Crystal, Theory, Remark, "log10(k_max / s⁻¹) at 300 °C in 100 Pa N₂, with k_max an upper bound on the rate constant"
gas-phase reaction CFCOH → CFCO + H, a collision-limit estimate on ωB97M-V//PBE0-D3(BJ) with Lindemann falloff, not checked against measurements, -11.3
gas-phase reaction CoCl2 → CoCl + Cl, a collision-limit estimate on PBE0-D3(BJ) with Lindemann falloff, not checked against measurements, -26.6